With scalar-relativistic LDA, we obtain for an isolated pair of neutral Sr and Cs atoms (lowest electronic state found, relative to the separate atoms) (remark: not checked against measurements) an E_int at R = 0.35 Å of 8131.2 eV, an E_int at R = 0.4 Å of 5566.6 eV, an E_int at R = 0.45 Å of 3975.0 eV, an E_int at R = 0.5 Å of 2949.6 eV, an E_int at R = 0.6 Å of 1717.6 eV and an E_int at R = 0.7 Å of 1016.4 eV.